{"formula": "Ti3IrN", "sg": "Pm-3m", "xc": "r2SCAN", "net magnetic moment μ [Bohr magnetons per atom]": 0.00}
{"formula": "MgFe5O8", "sg": "F-43m", "xc": "r2SCAN+U", "net magnetic moment μ [Bohr magnetons per atom]": 1.14}